First-principles data

According to r²SCAN, the neutral Si vacancy (site 4 of 5) in Ti8Si7Ge (space group C2/m) (32-atom cell, from the pure elements) (remark: doubtful: it includes the strain energy of another functional's geometry) has a formation energy of 1.9 eV.
According to LDA, B2 TiRu has a density of states within about 0.4 eV of the Fermi level of 0.295 states/eV per atom.
According to MACE-MPA-0 (machine-learned potential), Pb2SnSe2Te (space group I4mm) has a volume of 31 Å³/atom.
According to r²SCAN, a neutral Sn vacancy (site 1 of 2) in PdAuSn8 (space group C2) (30-atom cell, from the pure elements) (remark: doubtful: it includes the strain energy of another functional's geometry) has a formation energy of 0.6 eV.
At the PET-OMAD-S+D3(BJ) (machine-learned potential) level, Cd5HgS3Te2Se (space group Pm) shows a formation energy of -0.4 eV/atom.
At the GGA-PBE level, a (001)-oriented ZrTi2N3 surface (space group Immm) (18.6 Å film) shows a work function of 3.4 eV.
At the GGA-PBEsol level, Sc2AlInN4 (space group Cm) shows a density of 5.518 g/cm³, a mean distance to the nearest neighbour of 2.153 Å, a lattice constant a of 10.39 Å, a lattice constant b of 3.131 Å, a lattice constant c of 5.396 Å and a β of the conventional cell of 99.47 °.
According to GGA-PBE, a (111) film of Fe3Pt (about 9 Å thick) has a work function of 4.8 eV.
At the SCAN level, the neutral Si vacancy in Heusler Ni2MnSi (32-atom cell) (remark: doubtful) shows a net spin moment of the cell of 34.09 μB.
At the GGA-PBE level, a (010) thin film of PdNiGeSi (about 12 Å thick (on the ordered crystal's own axes), with Sn for the outermost Ge) shows a work function of 4.4 eV.
At the RPBE level, the (001) surface of GeSiO4 (space group C2) (6.3 Å film) shows an electron affinity of 4.4 eV.
According to rVV10, Ti2ZrRuO8 (space group Immm) (remark: doubtful: it includes the strain energy of another functional's geometry) has a formation energy of -2.8 eV/atom.
According to GGA-PBEsol, a substitutional Hg impurity at the In site (3-fold site) in In2NAs (space group R3m) (1 in 14) has a substitution energy of 1.1 eV.
According to LAK, Sn6SiGeO16 (space group Pmmm) has a calculated band gap of 2.4 eV.
According to GGA-PBEsol, a neutral Cu interstitial in copper aluminum ditelluride (space group R3m) (28-atom cell) has a largest shift of a host atom of 2.278 Å.
At the GGA-PBE level, aluminum arsenate (space group I-4) shows a calculated band gap of 4.4 eV.